Compound	Symmetry	Case	Method	Remark	Result
Pt5NiGeSi2	Amm2	-	r²SCAN	-	calculated band gap 0.0 eV
(100) NaK2I3 surface	No. 71	4.8 Å thick film	r²SCAN	-	IP 6.1 eV
InGaTe3	Cc	(010) surface, 12.8 Å film	HSE12s	-	calculated E_g^dir 1.594 eV
PbSnO3	No. 148	-	rVV10	doubtful: it relaxed to a cell whose proportions differ from the given one's by over 8%	single-crystal elastic constant C44 27.21 GPa; Voigt-Reuss-Hill Poisson ratio ν_VRH 0.291